Calculations on Rb2AuI3Br2 in P-1 with LC-ωPBE yield a calculated minimum direct band gap of 4.551 eV.
Calculations on C<sub>28</sub>H<sub>14</sub>Cl<sub>2</sub>N<sub>4</sub> in P-1 (biaxially strained by +0.75% in the (001) plane) with HSE06+D3(BJ) (remark: doubtful: the k-mesh, or the interpolation on it, may be too coarse) yield a calculated minimum direct band gap of 0.251 eV.
Calculations on cubic perovskite F<sub>3</sub>NiTl in Pm-3m with r2SCAN+rVV10 (remark: not the ground state) yield a mean atomic volume of 13.4 Å^3/atom.
With DFT-r2SCAN, we obtain for Ti2Co3Ni2Al3 in P4mm (+4.5% uniaxial strain along [100]) a density of states N(E) averaged over approximately E<sub>F</sub> ± 0.2 eV of 0.504 states/eV per atom, a spin polarisation near the Fermi level of 35.16 % and a maximum local spin moment of 1.309 μB.